{"formula": "aqueous-phase Si–O bond breaking by HF in the Si(OH)3-OC(O)CH3 cluster modelling deposited SiO2", "case": "3 further explicit waters, etchant at 1 mol/L, associative path", "xc": "LC-ωPBE-D3(BJ)/SMD//B3LYP-D4", "remark": "this method missed its lab check; the change with temperature is unreliable", "log10 of the Eyring rate constant per bond (s⁻¹) at 80 °C and 1 M etchant": 5.3}
{"formula": "sublimation 1/2 La2(OtBu)2(C5H5)4(s) → LaC14H19O(g)", "case": "molecular crystal, space group P21/c, 2 formula units per primitive cell, hypothetical packing copied from the Er analogue", "xc": "rev-vdW-DF2", "remark": "this method missed its lab check on differences between like compounds", "ΔZPE of sublimation [kJ/mol]": -5.3}
{"formula": "a shorted capacitor of polar (Pca21) Hf0.5Zr0.5O2 (111) between Ir(111) electrodes", "case": "6 cation planes thick, ordered alloy, fcc Ir strained to fit the film, abrupt single-domain model, polarization counted from cubic fluorite, with 1/2 O removed and 1/2 N added for each outermost cation at its top interface, polarized toward the top interface, at the interface that the polarization points away from", "xc": "r²SCAN+rVV10", "remark": "not checked against measurements", "interfacial Zr–Ir contact density (Zr in the film, Ir in the electrode) [per nm²]": 13.3, "minimum distance between Zr in the film and Ir in the electrode [Å]": 3.06, "average Zr(film)–Ir(electrode) contact distance [Å]": 3.39}
{"formula": "a-In–Ga–Zn–O with cation ratio In:Ga:Zn = 2:3:1", "case": "O atom (bonded to 2 In and 1 Ga; 3.00 Å from the defect) at interstitial H (charge +1; as a hydroxyl; nearest metals Ga at 2.5 Å, In at 2.6 Å, In at 2.6 Å, In at 2.8 Å and Zn at 3.2 Å)", "xc": "LAK on r²SCAN geometries", "remark": "such values missed their lab check; a learned potential made the glass; includes a lasting rearrangement of the glass", "¹⁷O NMR quadrupolar coupling parameter C_Q [MHz]": 4.27}
{"formula": "cluster of 6 Nb atoms on pristine, unpassivated wurtzite ZnO(10-10)", "case": "lowest form found, unreacted with the surface", "xc": "r²SCAN+rVV10", "remark": "this method missed its lab check; a larger cell may hold a lower, longer shape; rests on an intact structure that is metastable against reacting with the surface; the flat form isn't level", "E_b = [n E_adatom/slab − E_cluster/slab − (n − 1) E_slab]/n [eV]": 1.58, "E_(N−1) + E_1 − E_N (adsorbed clusters and isolated adatom) [eV]": 2.22, "E/atom above the bulk metal [eV]": 1.75, "cohesive energy per atom of the adsorbed cluster, including its bonding to the surface, vs. free atoms (positive = bound) [eV]": 5.01, "energy to split into supported clusters of 4 and 2 atoms [eV]": 1.78, "energy to split into supported clusters of 3 and 3 atoms [eV]": 1.56}
{"formula": "Rh(111) (clean surface)", "case": "ordered monolayer of the phosphonic acid C12H27O3P (R-PO(OH)2 → RPO3* + H2, R = dodecyl), 3.22 molecules per nm², 1 per cell", "xc": "r²SCAN+rVV10 on rev-vdW-DF2 geometries", "remark": "not checked against measurements", "energy change per molecule on reaction of the gas with the uncoated surface (negative if energy is released) [eV]": -1.96, "work function of the bare surface [eV]": 5.26}
{"formula": "aqueous species Ga(OH)2(H2O)–OGa(OH)2(H2O)", "case": "before any attack on the bond shown by the dash", "xc": "B3LYP-D4/C-PCM", "d(Ga–O) for the bond to the leaving group [Å]": 1.939}
{"formula": "tantalum mononitride (TaN)", "sg": "P-62m", "case": "Sc(Ta), the lowest of the inequivalent sites", "xc": "PBEsol on r²SCAN geometries", "remark": "not checked against measurements; may not be converged with the cell's size", "heat of solution of scandium (references: bulk Sc and bulk Ta) [eV]": -1.86}
{"formula": "near-interface Si dangling bond with three Si back-bonds at SiO2/Si(001)", "case": "0.7 Å into the Si from interface 2, total charge 0, reaction: Si-F + H2O → Si-OH + HF", "xc": "DFT-r2SCAN", "remark": "one path at one site in one model; not checked against measurements", "activation energy of the forward reaction [eV]": 1.14, "energy of the transition state relative to the final state [eV]": 0.89, "total-energy change from initial to final state [eV]": 0.25}
{"formula": "a 4-atom Ni cluster on monolayer MoTe2", "case": "unreacted with the surface", "xc": "r²SCAN+rVV10", "remark": "this method missed its lab check; an atom lies within the surface; rests on an intact structure that is metastable against reacting with the surface; the flat form isn't level", "relative energy of the upright or heaped isomer with respect to the flat-lying isomer [eV]": 1.29}
{"formula": "hafnium monocarbide (HfC)", "sg": "Fm-3m", "case": "Na(Hf), rich limits set by the pure elements or spontaneous vacancies, ignoring other compounds", "xc": "PBEsol on r²SCAN geometries", "remark": "not checked against measurements", "defect formation energy of dissolved Na, Hf-rich chemical potentials, bulk Na reference [eV]": 6.71, "defect formation energy of dissolved Na, C-rich chemical potentials, bulk Na reference [eV]": 5.49}
{"formula": "amorphous HfO2 surface at a coverage of 6.7 OH per nm²", "case": "surface O atom (bonded to H and Hf, and to Si of the adsorbate; 1.3 Å below the adsorbate-free surface's top heavy atom) beside intact adsorbed SiH2, coverage 0.84 per nm²", "xc": "r²SCAN ΔSCF on r²SCAN+rVV10 geometries", "remark": "its lab check passed, but had no case like this; one small patch, and a learned potential made the glass; at best metastable, as a reacted form is lower; a bond of the surface opens", "E_B(O 1s) (adsorbate-free surface E_vac = 0, calibrated to one experimental line) [eV]": 537.05, "ΔE_B(O 1s) relative to the substrate line [eV]": 2.70, "O 1s BE shift from the substrate line (initial-state part only) [eV]": 1.49, "O 1s final-state shift vs. the substrate line [eV]": 1.21}